Simulation summary

φ-AgIn2 (I4/mcm) (-4.5% (110) biaxial strain, out-of-plane dimension fixed) was studied in HSE06, where its calculated energy band gap equals 0.0 eV. As measured, unstrained AgIn2 (C16, I4/mcm) has a band gap of 0 eV (a metal, no gap). Within HSE06, B2CNi2Y (I4/mmm) ((100)-plane biaxial strain: -2.4%) is found to have a calculated energy band gap of 0.0 eV. Experiment gives unstrained B2CNi2Y (I4/mmm) a band gap of 0 eV (a metal, no gap). Within AM05, CsMg2NaSb2 (P4mm) is found to have a calculated energy band gap of 0.9 eV. MoN2 (P63/mmc) (+2.4% uniaxial strain along [1-100]) was studied in HSE06, where its calculated energy band gap equals 1.5 eV. Within GW (G₀W₀@r2SCAN), Al2GeN4Zn (Pm) is found to have a calculated energy band gap of 3.4 eV. Ge3C (R-3m) (+2.4% biaxial strain in the (0001) plane) was studied in GFN1-xTB (tight binding), where its calculated energy band gap equals 0.0 eV. Within HLE17, Hf4S6Se4Ti (P3m1) (+0.5% axial strain in the [1-100] direction) is found to have a calculated energy band gap of 0.5 eV. AlGa2N4Sc (Pmm2) was studied in HSE12s, where its calculated energy band gap equals 3.9 eV. Within N12-SX, BrIO2Y2 (P4mm) (under +4.5% shear between [110] and [001]) is found to have a calculated energy band gap of 4.6 eV. Within HSE06, AuCo7 (Fm-3m) is found to have a calculated energy band gap of 0.0 eV. Within TASK, lonsdaleite (C) (P63/mmc) is found to have a calculated energy band gap of 3.7 eV. As measured, C (phase not stated) has a band gap of 5.47 eV (300 K). AlIn2N3 (P-3m1) ((0001)-plane biaxial strain: -2.4%) was studied in HSE06, where its calculated energy band gap equals 2.4 eV.